Co at the Σ5 CSL twist boundary on the (001) plane of fcc Rh (solute coverage 1.38 atoms/nm²) was studied in r²SCAN (remark: this method missed its lab check), where its minimum segregation energy over all sites, relative to the most stable bulk Rh site (negative if bound) equals -0.15 eV.